Calculated properties

CeRu2B2 (space group I4/mmm) by r2SCAN → density 7.83 g/cm³, energy above competing phases 83 meV/atom, cohesive energy 6.30 eV/atom, states at Fermi level 0.52 per eV per atom
KSmB4O8 (space group P2_12_12) by r2SCAN → density 3.47 g/cm³, energy above competing phases 45 meV/atom
FeF4 (space group P2_12_12) by r2SCAN+U → density 3.56 g/cm³
ScHfTi2N5 (space group Cm) by PBEsol → density 6.33 g/cm³
Cs2PbSeBr6 (space group I4/m) by r2SCAN+rVV10 → density 4.53 g/cm³, energy above competing phases 109 meV/atom, cohesive energy 2.76 eV/atom
BaFe2O4·H2O (space group Cm) by r2SCAN+rVV10 → density 4.55 g/cm³, cohesive energy 4.93 eV/atom
Pt2TeI2 (space group I-4m2) by r2SCAN+D4 → density 8.40 g/cm³, energy above competing phases 39 meV/atom
CsFe2AsO3(AsO4) (space group P1) by r2SCAN+U → density 4.46 g/cm³
KLiS (space group F-43m) by PBE → density 1.97 g/cm³, energy above competing phases 292 meV/atom, cohesive energy 2.80 eV/atom
TlBiCdSe3 (space group R3m) by r2SCAN+rVV10 → density 7.18 g/cm³, energy above competing phases 29 meV/atom, cohesive energy 2.94 eV/atom
CeW2B6 (space group Immm) by r2SCAN → density 10.10 g/cm³, energy above competing phases 10 meV/atom, cohesive energy 6.87 eV/atom, states at Fermi level 0.23 per eV per atom
BaGdScO4 (space group P4/nmm) by r2SCAN → density 6.36 g/cm³, energy above competing phases 57 meV/atom, cohesive energy 6.58 eV/atom